HSE predicts that Cd(Hf) in m-hafnia (M_tot = 1 μ_B at q = -1, M_tot = 0 μ_B at q = -2) (remark: one charge is never the lowest (negative U); such values missed their lab check) has a 0 K emission peak width (FWHM) for capture of a CBM electron by the -1 charge state of 0.56 eV.